Simulation summary

When a Rh substitutional on In (Rh_In) in GaInZnO4 (R3m) (Δμi = 0 for all elements, relative to the elemental phases) is calculated with rev-vdW-DF2 with HSE06 band edges (remark: not checked against measurements), the formation energy for EF in the middle of the band gap is 2.25 eV and the favoured charge state with the Fermi energy at the middle of the band gap is 0.00 e.
We ran r²SCAN+rVV10 on a Si dangling-bond defect with one Si–O and two Si–Si back bonds near the interface of the HfO2/nitrided SiO2 bilayer on (001)-oriented Si (0.4 Å into the Si from interface 4, the lower (001) face of Si against SiO2, total charge 0, reaction: Si• + H2 → Si-H + H) (remark: one path at one site in one model; the released atom ends up bonded, not free; the same calculation in HSE06 missed its lab check) and found that its relative energy of the initial state (zero: separated neutral dangling bond and H2 gas molecule) is -0.12 eV and its reaction energy ΔEr with non-interacting reactants and non-interacting products is 0.99 eV.